| Formula | Space group | Method | Result |
|---|---|---|---|
| orthorhombic Sc<sub>3</sub>Ru<sub>2</sub>Cu | Cmmm, orthorhombic | DFT-r2SCAN | real relative permittivity (n² − k²) at 633 nm 1.3; imaginary part of the dielectric function at 633 nm 15 |
| orthorhombic Sc<sub>6</sub>NiZn<sub>5</sub> | Cmmm, orthorhombic | DFT-r2SCAN | Ni-site V<sub>zz</sub> -0.99 ×10²¹ V/m²; quadrupole asymmetry parameter for nickel 0.14; Ni quadrupolar coupling magnitude 3.86 MHz; highest Ni NQR frequency 1.94 MHz |